According to r²SCAN+rVV10, tetragonal AgHg2GaTe4 in I-42m, No. 121 has a bulk modulus B of 46 GPa.
At the DFT (r2SCAN) level, KNaTiF6 in P63mc shows a calculated E_g of 5.5 eV.